DFT results

r2SCAN+rVV10 predicts that the 197Au Mössbauer spectrum of CsAu2AsSe4 (I222) has a quadrupole splitting (Au) of -4.64 mm/s, a field gradient Vzz (Au) of -43.2 ×10²¹ V/m² and a field gradient's asymmetry (Au) of 0.28. r2SCAN gives the 197Au Mössbauer effect in InAuCa4N2 (Amm2, no. 38) a quadrupole splitting (Au) of -3.72 mm/s, a field gradient Vzz (Au) of -34.7 ×10²¹ V/m² and a field gradient's asymmetry (Au) of 0.26. r2SCAN predicts that the 193Ir Mössbauer effect in IrSnBiO6 (P-31c, no. 163) has a quadrupole splitting (Ir) of -0.14 mm/s, a field gradient Vzz (Ir) of -0.88 ×10²¹ V/m² and a field gradient's asymmetry (Ir) of 0.19. r2SCAN gives the 197Au Mössbauer effect in AuNiFe2 (P4/mmm, no. 123) a quadrupole splitting (Au) of -0.54 mm/s, a field gradient Vzz (Au) of -5.04 ×10²¹ V/m² and a field gradient's asymmetry (Au) of 0.00.